Computed values

crystal  space group  case  functional  result  expt.
CuAu-ordered GaAlAs2  P-4m2  -  PBEsol  lowest zone-centre optic mode frequency (negative when imaginary) 80.96 cm-1; direction-averaged lattice contribution to the thermal conductivity at 300 K 35.25 W/m-K; κph(300 K) perpendicular to the c axis 37.61 W/m-K; average κL at 300 K (isotopically pure) 35.70 W/m-K  Al0.5Ga0.5As (alloy, F-43m): thermal conductivity 11 W/(m K) (alloy)
Ga2AgZr  P4/mmm  -  PBEsol  lowest zone-centre optic mode frequency (negative when imaginary) 95.21 cm-1  -
Cd2BeTe3  P3m1  -  r2SCAN  lowest zone-centre optic mode frequency (negative when imaginary) 20.82 cm-1; average electronic part of the relative permittivity 7.331; directionally averaged long-wavelength refractive index 2.708  -
Cd3STe2  Imm2  biaxial ε∥ = -2%, (001) plane  r2SCAN  lowest zone-centre optic mode frequency (negative when imaginary) 33.59 cm-1  -
B2 CoAl  Pm-3m  +1% biaxial strain in the (111) plane  HSE06  lowest zone-centre optic mode frequency (negative when imaginary) 324.6 cm-1  -
SnB2O3Cl2  P31m  -  rVV10  lowest zone-centre optic mode frequency (negative when imaginary) 50.23 cm-1  -
PdAu2InSb  P3m1  on the lattice of PdNi2InSb  r2SCAN  lowest zone-centre optic mode frequency (negative when imaginary) 96.70 cm-1  -
Ga2MgSr  R3m  -  PBEsol  lowest zone-centre optic mode frequency (negative when imaginary) 78.53 cm-1  -
β-MoB  Cmcm  -  HSEsol  lowest zone-centre optic mode frequency (negative when imaginary) 212.9 cm-1  -
Mg2Pb3S5  R-3m  -1% uniaxial strain along [1-100]  r2SCAN  lowest zone-centre optic mode frequency (negative when imaginary) 36.81 cm-1  -
BTe  P-3m1  -  r2SCAN+D3(BJ)  lowest zone-centre optic mode frequency (negative when imaginary) 95.25 cm-1; direction-averaged lattice contribution to the thermal conductivity at 300 K 44.85 W/m-K; κph(300 K) perpendicular to the c axis 66.18 W/m-K  -
ordered Ni2Ge0.5Si0.5  P4/mmm  -  HSE06  lowest zone-centre optic mode frequency (negative when imaginary) 142.2 cm-1  -
NbPtAl2  P4/mmm  -  PBEsol  lowest zone-centre optic mode frequency (negative when imaginary) 89.33 cm-1  -
HfMg6O8  Fm-3m  -  PBEsol  lowest zone-centre optic mode frequency (negative when imaginary) 148.2 cm-1; average electronic part of the relative permittivity 3.409; direction-averaged lattice contribution to the thermal conductivity at 300 K 7.957 W/m-K; average κL at 300 K (isotopically pure) 8.050 W/m-K; directionally averaged long-wavelength refractive index 1.846; optical birefringence (extraordinary minus ordinary) 0.000  -
CoTiGe  P63/mmc  -  LDA  lowest zone-centre optic mode frequency (negative when imaginary) 70.98 cm-1  -
Nb10SnPb  C2/m  -2.25% uniaxial strain along [100], other dimensions held  PBEsol  lowest zone-centre optic mode frequency (negative when imaginary) 63.54 cm-1  -